DFT results

r²SCAN run on SrCaZr2Al8 in R3m, No. 160 finished: density of states within about 0.4 eV of the Fermi energy = 0.439 states/eV per atom
PBE+D3(BJ) run on Nb2S3Se in P3m1, neutral Nb vacancy (next to 3 S and 3 Se), 24-atom cell finished: density of states within about 0.4 eV of the Fermi energy = 0.573 states/eV per atom
GGA-PBE run on Ta4NbC5 in R-3m, W substituting for Ta (site 1 of 2), 25% W finished: density of states within about 0.4 eV of the Fermi energy = 0.360 states/eV per atom
TPSS run on pyrite-type palladium diarsenide finished: density of states within about 0.4 eV of the Fermi energy = 0.260 states/eV per atom